Calculated properties

DFT-r2SCAN run on cubic Yb3PbO [Pm-3m] finished: nearest-neighbour Yb–O distance = 2.39 Å, nearest-neighbour Yb–Pb distance = 3.39 Å
DFT-r2SCAN run on orthorhombic Zr6GaC4 [Cmcm] finished: nearest-neighbour Zr–C distance = 2.24 Å, nearest-neighbour Zr–Ga distance = 2.73 Å
r²SCAN+rVV10 run on tetragonal NaReO2F4 [P-42_1m] finished: nearest-neighbour Re–O distance = 1.68 Å, nearest-neighbour Re–F distance = 1.87 Å, nearest-neighbour Na–F distance = 2.24 Å
DFT-r2SCAN run on monoclinic Au3Sn3Sb [P2_1/m] finished: nearest-neighbour Au–Sn distance = 2.71 Å, nearest-neighbour Au–Sb distance = 2.81 Å
r²SCAN+rVV10 run on monoclinic Cs2TiTe2S [C2/m] finished: nearest-neighbour Ti–S distance = 2.32 Å, nearest-neighbour Ti–Te distance = 2.55 Å, nearest-neighbour Cs–S distance = 3.74 Å, nearest-neighbour Cs–Te distance = 3.75 Å
DFT-r2SCAN run on rhombohedral RbAmO2 [R-3m] finished: nearest-neighbour Am–O distance = 2.39 Å, nearest-neighbour Rb–O distance = 2.96 Å
r²SCAN+rVV10 run on Cs3Pu4Br12 [Immm] finished: nearest-neighbour Pu–Br distance = 2.94 Å, nearest-neighbour Cs–Br distance = 3.59 Å
r²SCAN+rVV10 run on orthorhombic CuHfSnS3 [Pmma] finished: nearest-neighbour Cu–S distance = 2.28 Å, nearest-neighbour Hf–S distance = 2.54 Å, nearest-neighbour Sn–S distance = 2.74 Å
r²SCAN+U run on Ca2AgNi2V3O12 [I41/acd] finished: nearest-neighbour V–O distance = 1.71 Å, nearest-neighbour Ni–O distance = 2.06 Å, nearest-neighbour Ca–O distance = 2.41 Å, nearest-neighbour Ag–O distance = 2.51 Å
DFT-r2SCAN run on tetragonal La2Pd3ZnSi4 [P-4m2] finished: nearest-neighbour Pd–Si distance = 2.45 Å, nearest-neighbour Zn–Si distance = 2.53 Å, nearest-neighbour La–Si distance = 3.24 Å
r²SCAN+U run on monoclinic K4Cu3(HAsO4)2(AsO4)2 [P2_1/c] finished: nearest-neighbour H–O distance = 1.04 Å, nearest-neighbour As–O distance = 1.65 Å, nearest-neighbour Cu–O distance = 1.87 Å, nearest-neighbour K–O distance = 2.63 Å
DFT-r2SCAN run on trigonal Li6MgPb2 [P-3m1] finished: smallest lithium–lithium separation d_min = 2.74 Å, nearest-neighbour Li–Mg distance = 2.79 Å, nearest-neighbour Li–Pb distance = 2.86 Å
DFT-r2SCAN run on hexagonal ScMgAl [P6_3/mmc] finished: nearest-neighbour Mg–Al distance = 2.72 Å, nearest-neighbour Sc–Mg distance = 3.16 Å
DFT-r2SCAN run on ScAu4Zn6 [P-6m2] finished: nearest-neighbour Au–Zn distance = 2.53 Å, nearest-neighbour Sc–Au distance = 3.07 Å
r²SCAN+U run on tetragonal RaLaNiRuO6 [I-4] finished: nearest-neighbour Ru–O distance = 1.97 Å, nearest-neighbour Ni–O distance = 2.08 Å, nearest-neighbour La–O distance = 2.50 Å, nearest-neighbour Ra–O distance = 2.75 Å
r²SCAN+rVV10 run on RbLiSr2I6 [R3] finished: nearest-neighbour Li–I distance = 3.04 Å, nearest-neighbour Sr–I distance = 3.23 Å, nearest-neighbour Rb–I distance = 3.48 Å
r²SCAN+U run on monoclinic Cs2Co2PaO6 [P2_1/m] finished: nearest-neighbour Co–O distance = 1.77 Å, nearest-neighbour Pa–O distance = 2.11 Å, nearest-neighbour Cs–O distance = 3.17 Å
DFT-r2SCAN run on SrCa5O6 [C2/m] finished: nearest-neighbour Ca–O distance = 2.35 Å, nearest-neighbour Sr–O distance = 2.49 Å
r²SCAN+rVV10 run on triclinic C19H10AuClF4NPS [P-1] finished: nearest-neighbour Au–P distance = 2.22 Å, nearest-neighbour Au–Cl distance = 2.29 Å
r²SCAN+rVV10 run on monoclinic Cs3Pm2BiSe6 [C2/m] finished: nearest-neighbour Pm–Se distance = 2.96 Å, nearest-neighbour Bi–Se distance = 2.97 Å, nearest-neighbour Cs–Se distance = 3.57 Å
r²SCAN+rVV10 run on InSiAs [Imm2] finished: nearest-neighbour Si–As distance = 2.37 Å, smallest silicon–silicon separation d_min = 2.40 Å, nearest-neighbour In–Si distance = 2.58 Å
DFT-r2SCAN run on Ce(CN2)Cl [P21/m] finished: nearest-neighbour C–N distance = 1.21 Å, nearest-neighbour Ce–N distance = 2.53 Å, nearest-neighbour Ce–Cl distance = 3.02 Å
r²SCAN+rVV10 run on monoclinic Rb3La2CeS6 [C2/m] finished: nearest-neighbour Ce–S distance = 2.88 Å, nearest-neighbour La–S distance = 2.91 Å, nearest-neighbour Rb–S distance = 3.35 Å
r²SCAN+rVV10 run on rhombohedral Ba5La3Te8 [R-3m] finished: nearest-neighbour La–Te distance = 3.28 Å, nearest-neighbour Ba–Te distance = 3.39 Å
DFT-r2SCAN run on orthorhombic Cu2Au [Pnma] finished: smallest copper–copper separation d_min = 2.60 Å, nearest-neighbour Cu–Au distance = 2.62 Å
DFT-r2SCAN run on monoclinic NpNbO4 [C2/c] finished: nearest-neighbour Nb–O distance = 1.87 Å, nearest-neighbour Np–O distance = 2.40 Å
DFT-r2SCAN run on Ag4Zn [Immm] finished: smallest silver–silver separation d_min = 2.79 Å, nearest-neighbour Ag–Zn distance = 2.82 Å
DFT-r2SCAN run on LaRh [Pnma] finished: nearest-neighbour La–Rh distance = 2.90 Å
DFT-r2SCAN run on Rb3ScTa2O8 [P-3m1] finished: nearest-neighbour Ta–O distance = 1.80 Å, nearest-neighbour Sc–O distance = 2.13 Å, nearest-neighbour Rb–O distance = 2.65 Å
DFT-r2SCAN run on tetragonal TiFeIr2 [P4/mmm] finished: nearest-neighbour Fe–Ir distance = 2.65 Å, nearest-neighbour Ti–Ir distance = 2.65 Å
DFT-r2SCAN run on trigonal KTcF6 [P312] finished: nearest-neighbour Tc–F distance = 1.88 Å, nearest-neighbour K–F distance = 2.65 Å
r²SCAN+rVV10 run on Rb(O2)3F2 [C2/m] finished: smallest oxygen–oxygen separation d_min = 1.19 Å, nearest-neighbour O–F distance = 2.25 Å, nearest-neighbour Rb–F distance = 2.65 Å